Simulation summary

Task: estimate the DFT (r2SCAN) result for Li4FeN2 (lithium nitridoferrate(II)) (No. 2).
Answer: conduction-band effective mass at 15° to the b direction 1.1 m₀, effective electron mass at 13° to the [10−1] direction 2.6 m₀ and effective electron mass at 19° to the [111] direction 2.8 m₀

Q: What does r2SCAN+rVV10 give for Sn2InMnS5 (No. 4)?
A: The effective electron mass at 2° to the a direction is 1.6 m₀, the me* along b is 4.6 m₀ and the electron effective mass at 2° from c* is 5.0 m₀.